{"formula": "Sc₃PtC", "sg": "Imma, No. 74", "xc": "DFT (r2SCAN)", "elastic constant C11 [GPa]": 185, "elastic constant C12 [GPa]": 78.6, "elastic constant C13 [GPa]": 91.6, "elastic constant C22 [GPa]": 194, "elastic constant C23 [GPa]": 76.2, "elastic constant C33 [GPa]": 218}
{"formula": "C₂₄H₂₄B₂O₆", "sg": "P1̄, No. 2", "xc": "r²SCAN+rVV10", "bulk modulus B [GPa]": 15}
{"formula": "Rb₂ZrI₄Br₂", "sg": "I4/mmm, No. 139", "xc": "r²SCAN+rVV10", "average Bader volume per Rb atom [Å³]": 31.0, "average Bader volume per Zr atom [Å³]": 13.5, "average Bader volume per I atom [Å³]": 49.5, "average Bader volume per Br atom [Å³]": 39.4}
{"formula": "ScZrAl2", "sg": "P4/mmm", "xc": "DFT (r2SCAN)", "real part of the dielectric function at 633 nm": 2.0, "imaginary dielectric function ε2(633 nm)": 18}
{"formula": "Sc₄Mg", "sg": "I4/m, No. 87", "xc": "DFT (r2SCAN)", "nearest-neighbour Sc–Sc distance [angstrom]": 3.22, "shortest Sc–Mg bond length [angstrom]": 3.25}
{"formula": "La₃Ge₃Br₂", "sg": "C2/m, No. 12", "xc": "r²SCAN+rVV10", "bulk modulus B [GPa]": 61}
{"formula": "CsBi₅S₈", "sg": "C2/m, No. 12", "xc": "r²SCAN+rVV10", "energy above hull (E_hull) [meV/atom]": 27, "E_coh [eV/atom]": 3.30, "density ρ [g/cm³]": 5.94, "ΔHf (incl. SOC) [eV/atom]": -0.462}
{"formula": "Ba₂Mg₁₅Zn₂", "sg": "R3̄m, No. 166", "xc": "DFT (r2SCAN)", "5p-projected electron count per Ba site in the occupied bands": 6.0, "centroid of the occupied Ba 5p PDOS (EF = 0) [eV]": -13.74, "3d-projected electron count per Zn site in the occupied bands": 10, "centroid of the occupied Zn 3d PDOS (EF = 0) [eV]": -7.02}